DFT results

At the DFT-r2SCAN level, Rb2AgC3 (R3m) shows a formation energy of 0.30 eV/atom.
At the r2SCAN+D4 level, SiNH7 (#160) shows a calculated band gap of 5.38 eV.
At the r2SCAN+rVV10 level, IrO2H (#31) shows a net magnetic moment of 0.00 μB/atom.
At the r2SCAN+rVV10 level, GdAc2O4Cl (P4/mmm) (remark: the magnetic order is undecided) shows a net magnetic moment of 0.88 μB/atom.
According to DFT-r2SCAN, Ag3KSe2 (#12) has a density of 6.01 g/cm³, an energy above competing phases of 12 meV/atom and a cohesive energy of 2.92 eV/atom.
According to r2SCAN+rVV10, Co2C3N6 (#12) has a volume of 9.6 Å³/atom.
According to r2SCAN+rVV10, RbCsO (#189) has a density of 5.17 g/cm³, an energy above competing phases of 32 meV/atom and a cohesive energy of 2.61 eV/atom.
According to DFT-HSE06, InAlCm2O6 (#14) has a calculated least direct gap of 5.05 eV.
At the PBEsol+DMFT at 600 K with U = 7.4 eV and a fixed double counting, paramagnetic level, Ni9Bi (I4/mmm) (u: 7.4, double counting: fixed, kelvin: 600) shows a paramagnet's gap by DMFT of 0.0 eV, a mass enhancement by DMFT of 1.9, an electronic heat capacity coefficient γ by DMFT, per formula unit of 137.6 mJ/(mol K²), a paramagnet's largest lasting local moment along one axis by DMFT of 0.3 μB and a largest instantaneous local moment along one axis by DMFT of 1.04 μB.
At the DFT-HSE06 level, scheelite-type calcium molybdenum oxide shows a net magnetic moment of 0.00 μB/atom.
At the r2SCAN+U level, MnCoF6 (#13) shows a density of 3.89 g/cm³ and an energy above competing phases of 42 meV/atom.
At the DFT-r2SCAN level, CoMnBaP2 (#123) shows a volume of 19.5 Å³/atom.